According to PBEsol, Mg3Pt3Zn2 (Immm, No. 71) has an atomic volume of 15.0 Å^3/atom.
According to TM, Ti2NiSi2 (P4/mbm, No. 127) has an atomic volume of 13.6 Å^3/atom.
According to SevenNet-0 (machine-learned potential), Ta7Co (Pm-3, No. 200) has an atomic volume of 17.6 Å^3/atom.
According to PBEsol, PtCo4Pd (P3m1, No. 156) has an atomic volume of 12.1 Å^3/atom.
At the r2SCAN+D3(BJ) level, RuO4 (C2/c, No. 15) (at 6 GPa) shows an atomic volume of 12.1 Å^3/atom.
According to PET-OMAD-S (machine-learned potential), Ag5Mg3 (C2/m) has an atomic volume of 17.3 Å^3/atom.
At the PBEsol level, Cd2ZnSe3 (P3m1) shows an atomic volume of 26.2 Å^3/atom.
According to r2SCAN, CoPdAu2In (P3m1, No. 156) (+2% axial strain in the [0001] direction) has an atomic volume of 18.3 Å^3/atom.
At the PBEsol level, Hf2ZrSiO8 (P-42m, No. 111) shows an atomic volume of 10.3 Å^3/atom.
At the vdW-DF2 level, Hf2Mn6B (Fm-3m, No. 225) shows an atomic volume of 13.8 Å^3/atom.
At the HSE06 level, Au7Cu (Cmmm, No. 65) (remark: doubtful: it relaxed to a cell whose proportions differ from the given one's by over 8%) shows an atomic volume of 16.9 Å^3/atom.
At the r2SCAN+D3(BJ) level, Sn3S3Se2Te (P3m1, No. 156) ((0001) plane strained biaxially by +1.6%) shows an atomic volume of 26.0 Å^3/atom.